Computed values

One Xe atom in hydrogenated amorphous silicon carbonitride (SiCN:H) with 21% H (modelled as Si46N32C26H28) (at one cell's lowest site, centred 2.22 Å from the nearest atom of the undisturbed glass, closest contact Xe to H 2.30 Å, at rest) was studied in r2SCAN+rVV10 (remark: the glass is a bond-switching model), where its QTAIM charge of Xe equals 0.05 e, its maximum atomic displacement of the glass equals 0.38 Å and its glass-network distortion energy ΔE_dist equals 0.24 eV.
One Xe atom in porous organosilicate glass (SiCOH) with two methyl groups to three Si (modelled as Si27C18O45H54) (at one cell's lowest site, centred 2.95 Å from the nearest atom of the undisturbed glass, closest contact Xe to H 3.23 Å, at rest) was studied in r2SCAN+rVV10 (remark: the glass is a bond-switching model), where its QTAIM charge of Xe equals 0.02 e, its maximum atomic displacement of the glass equals 0.40 Å and its glass-network distortion energy ΔE_dist equals 0.01 eV.
Within r2SCAN+rVV10, one Xe atom in Si₄₄N₆₂H₂₆ model of a-SiN:H with 20% hydrogen content (transition structure at the bottleneck site of one cell, centred 1.71 Å from the nearest atom of the original gas-free glass, encircled by 7 Si and 7 N ring atoms, nearest contact xenon to hydrogen at 2.51 Å) (remark: the glass is a bond-switching model; bonds of the glass change) is found to have a QTAIM charge of Xe of 0.03 e, a maximum atomic displacement of the glass of 1.37 Å and a glass-network distortion energy ΔE_dist of 2.57 eV.
A Xe atom (bonded to Ta of the surface) of reacted XeF2 (split into Xe (on Ta) and 2 × F (on Ta)) on distorted cubic TaN(100) without adsorbates (0.65 nm⁻² coverage) was studied in r2SCAN on r2SCAN+rVV10 geometries (remark: the thin slab distorts; the surface is metastable, as it has a lower form; other products may be lower), where its ground-state Bader charge of Xe equals 0.05 e, its Bader charge of Xe with the core hole (hole charge included) equals 0.81 e and its adsorbate Bader electron gain in the core-hole state (overstates charge transfer) equals 0.31.
Within r2SCAN on r2SCAN+rVV10 geometries, a Xe atom (no bond to the surface) of reacted XeF2 (split into Xe (with no bond to the surface) and 2 × F (on Hf)) on amorphous HfO2 with 6.7 OH per nm² (coverage 0.84 per nm²) (remark: one small patch, and a learned potential made the glass; other products may be lower) is found to have a ground-state Bader charge of Xe of 0.01 e, a Bader charge of Xe with the core hole (hole charge included) of 0.96 e and an adsorbate Bader electron gain in the core-hole state (overstates charge transfer) of 0.08.
Within r2SCAN+rVV10, one Xe atom in hydrogenated amorphous silicon carbide (SiC:H) with 42% H (modelled as Si40C44H60) (at one cell's lowest site, centred 2.2 Å from the nearest atom of the undisturbed glass, closest contact Xe to H 2.53 Å, at rest) (remark: the glass is a bond-switching model) is found to have a QTAIM charge of Xe of 0.04 e, a maximum atomic displacement of the glass of 0.34 Å and a glass-network distortion energy ΔE_dist of 0.23 eV.
Within r2SCAN+rVV10, one Xe atom in low-density non-crystalline SiO₂ (most favorable site in one cell, center to nearest glass atom 3.72 Å before insertion, shortest contact after insertion 3.74 Å for Xe–O, no thermal motion) (remark: the glass is a bond-switching model) is found to have a QTAIM charge of Xe of 0.02 e, a maximum atomic displacement of the glass of 0.02 Å and a glass-network distortion energy ΔE_dist of 0.00 eV.
One Xe atom in amorphous SiO₂ (OH/Si = 1/6, modeled as Si₃₆O₇₅H₆) (most favorable site in one cell, center to nearest glass atom 3.08 Å before insertion, shortest contact after insertion 3.21 Å for Xe–O, no thermal motion) was studied in r2SCAN+rVV10 (remark: the glass is a bond-switching model), where its QTAIM charge of Xe equals 0.05 e, its maximum atomic displacement of the glass equals 0.28 Å and its glass-network distortion energy ΔE_dist equals 0.09 eV.
Within r2SCAN+rVV10, one Xe atom in a-SiOCN containing 11 at.% H (Si₄₀O₄₀N₁₈C₁₀H₁₄ cell) (at one cell's bottleneck, in a ring of 11 Si, 2 C, 2 N and 7 O atoms, centred 2.32 Å from the nearest atom of the undisturbed glass, closest contact Xe to H 2.56 Å, at the transition state) (remark: the glass is a bond-switching model) is found to have a QTAIM charge of Xe of 0.06 e, a maximum atomic displacement of the glass of 0.94 Å and a glass-network distortion energy ΔE_dist of 0.38 eV.
One Xe atom in organosilicate glass (SiCOH) with 25% of the bridging O atoms replaced by CH₂ (Si₃₂C₁₆O₄₈H₃₂ supercell) (most favorable site in one cell, center to nearest glass atom 2.97 Å before insertion, shortest contact after insertion 3.07 Å for Xe–H, no thermal motion) was studied in r2SCAN+rVV10 (remark: the glass is a bond-switching model), where its QTAIM charge of Xe equals 0.02 e, its maximum atomic displacement of the glass equals 0.15 Å and its glass-network distortion energy ΔE_dist equals 0.01 eV.
Within r2SCAN on r2SCAN+rVV10 geometries, a Xe atom (bonded to Ir of the surface) of reacted XeF2 (split into Xe (on Ir) and 2 × F (on Ir)) on clean (111) surface of iridium (0.98 nm⁻² coverage) (remark: other products may be lower) is found to have a ground-state Bader charge of Xe of 0.14 e, a Bader charge of Xe with the core hole (hole charge included) of 0.85 e and an adsorbate Bader electron gain in the core-hole state (overstates charge transfer) of 0.39.
One Xe atom in phosphosilicate glass (PSG) with P:Si = 1:8 (Si₃₂P₄O₇₄ model) (transition state, bottleneck of one cell, ring atoms: 9 Si, 1 P and 10 O, center to nearest atom of unperturbed glass: 2.21 Å, shortest contact: 2.89 Å for Xe–O) was studied in r2SCAN+rVV10 (remark: the glass is a bond-switching model), where its QTAIM charge of Xe equals 0.06 e, its maximum atomic displacement of the glass equals 0.93 Å and its glass-network distortion energy ΔE_dist equals 1.36 eV.